Simulation summary

When the Nb4WSi3(1 1 0) surface (space group I4/mcm) is calculated with r2SCAN, the surface energy per unit area is 2.59 J/m^2.